Simulation summary

Cs2Pt3S2Se2 (Fmm2), (110) surface, 11.2 Å film; DFT (PBE); electron work function: 3.89 eV
Ti5Te2Se2 (C2/m), (110) surface, 6.7 Å film; DFT (PBEsol); electron work function: 3.66 eV